Simulation summary

crystal & space group & system & theory & remark & surface energy [J/m²] \\
\hline
Be3ZnPo4 & P-43m & (331) surface & r2SCAN & - & 0.41 \\
CoCuBe2 & P4/mmm & (111) surface & r2SCAN & - & 2.41 \\
cubic LaY₇N₈ & Fm3̄m, cubic & (211) face & r2SCAN & - & 2.25 \\
tetragonal Ni₄Be₂Zn₂Si & I4mm, tetragonal & (001) face & r2SCAN & - & 1.41 \\
trigonal La₃Bi₂Se & P3̄m1, trigonal & (101̄3) face & r2SCAN+rVV10 & - & 0.78 \\
TaNi2Ru & P42/mmc & (112) surface & r2SCAN & - & 2.62 \\
InAl3P4 & I-42m & (110) surface & r2SCAN & - & 0.96 \\
brannerite-type copper metavanadate & C2/m, monoclinic & (110) face & r2SCAN+U+rVV10 & - & 0.95 \\
orthorhombic Zr₃TaN₂ & Cmcm, orthorhombic & (111) face & r2SCAN & - & 2.39 \\
1T-molybdenum disulfide & - & (202̄1) face & r2SCAN+rVV10 & perhaps lowered by a distortion & 0.38 \\
orthorhombic TiTa₂C₃ & Immm, orthorhombic & (001) face & r2SCAN & - & 1.79 \\
tetragonal YZr₂VO₈ & I4̄2m, tetragonal & (102) face & r2SCAN & - & 1.42 \\
orthorhombic ZrWMo & Imma, orthorhombic & (011) face & PBEsol & - & 3.10 \\
tetragonal CsPd₂As₂ & I4/mmm, tetragonal & (103) face & r2SCAN & perhaps lowered by a distortion & 0.42 \\
monoclinic Ho₁₆Ga₃₁Sb & Cm, monoclinic & (101̄) face & r2SCAN & - & 1.02 \\
monoclinic Ra₃SnSi₃Se & Cc, monoclinic & (011) face & r2SCAN+rVV10 & - & 0.69 \\
NiPd3Cu2In2 & Fmmm & (100) surface, no spin & r2SCAN & - & 1.51 \\
tetragonal Ti₄N₅ & I4/m, tetragonal & (001) face & PBEsol & - & 1.28 \\
orthorhombic NaBe₄P₃ & Cmcm, orthorhombic & (010) face & r2SCAN & - & 0.45 \\
tetragonal LiBa₂YH₄O₂ & I4/mmm, tetragonal & (101) face & r2SCAN & perhaps lowered by a distortion & 0.64 \\
AsTeS2 & P1 & (001) surface & r2SCAN+rVV10 & - & 0.20 \\
triclinic Li₂CaMo₆Se₈ & P1̄, triclinic & (100) face & r2SCAN & perhaps lowered by a distortion & 0.40 \\
CrB-type nickel monoboride & - & (130) face, spin-paired calculation & RPBE & - & 1.54 \\
Hf2Pb2C & R-3m & (0001) surface & vdW-DF-cx & - & 0.38 \\